Computed values

Cu2ZnSnSeS3 in P1, Mn on Sn's site, in the growth that favours it most
functional: r2SCAN with HSE06 band edges
remark: further charges may be stable
E_f(q = 0, EF = E_VBM): 0.69 eV
E_f(q = -1, EF = E_VBM): 1.39 eV

Na2PdO2 in Immm, No. 71, vanadium substitutional on palladium, defect formation energy minimized over growth conditions
functional: r2SCAN with HSE06 band edges
E_f(q = -1, EF = E_VBM): 7.35 eV